Simulation summary

MnFe3O4 (P-1), temperature: 300 | self-consistent phonons (a learned potential corrected by r²SCAN+U, on DFT's structure as the potential relaxed it when warm) | static ω_min in the supercell (SCPH, 300 K, r2SCAN+U-corrected MLIP): -61 cm-1 | static frequency ω of the lowest-lying zone-boundary phonon that doubles the unit cell, calculated by SCPH at 300 K with a potential corrected to the r2SCAN+U level: -61 cm-1 | static frequency of the lowest Γ-point optical phonon at 300 K (SCPH, r2SCAN+U-corrected potential): 127 cm-1 | SCPH static frequency of the lowest Γ-point optical mode (if polar) at 300 K with a machine-learned potential corrected to r2SCAN+U: 127 cm-1 | anharmonicity metric σ calculated by SCPH at 300 K with a potential corrected against r2SCAN+U: 0.34 | mean atomic volume at 300 K by SCPH using a machine-learned potential corrected to r2SCAN+U: 10.58 Å³ per atom